Calculated properties

Compound, Space group, Theory, Net moment [μB per atom]
Tl₈S₃I₂, "C2/m, #12", r²SCAN+rVV10, 0.0
CuTiSiAs, "P4/nmm, #129", optB86b-vdW, 0.0